Simulation summary

| Formula | Case | Theory | Remark | Adsorption energy before reaction (negative if bound) [eV] | Reaction energy (from the separated reactants to the separated products) [eV] | Reaction energy (from the separated reactants to the separated products, at the best site found) [eV] | Reaction energy (from the separated reactants to the adsorbed products, before desorption) [eV] | Desorption energy of the gaseous product [eV] |
|---|---|---|---|---|---|---|---|---|
| silanol-terminated SiO2(101) in the α-cristobalite structure, α_OH = 4.9 OH/nm² (single silanols only) | reaction O-SiMe3* + Ta(NMe2)5 → O-Ta(NMe2)4* + SiMe3(NMe2) (inhibitor's displacement; following O-H* + SiMe3(NMe2) → O-SiMe3* + HNMe2; the grafted Si is bonded to one O of the surface), 1.63 nm² supercell | ωB97M-V//r²SCAN+rVV10 | not checked against measurements | -1.05 | -0.34 | -0.45 | -0.83 | 0.49 |